With HSE06+D3, we obtain for PbCl4 (I-42m) (at 1.5 GPa) a change in cell volume of -16.50 %. Calculations on NiRh₄ (I4/m) (at 2.5 GPa) with r2SCAN yield a change in cell volume of -0.902 %. Calculations on gamma-indium monoselenide (R3m) (at 4 GPa) with r2SCAN+D3(BJ) yield a change in cell volume of -9.888 %. With r2SCAN, we obtain for tetragonal LaVO4 (I41/amd) (at 4.5 GPa) a change in cell volume of -3.558 %.